r²SCAN predicts that gamma′-Co₃Ti (1 1 1) has an adsorption energy of H by r2SCAN of -0.897 eV.
r²SCAN predicts that the (20-21) surface of YCo6P4 (space group P-6m2) has an adsorption energy of H by r2SCAN of -1.05 eV, an adsorption energy of O by r2SCAN of -1.21 eV and an adsorption energy of H less that of O by r2SCAN of 0.16 eV.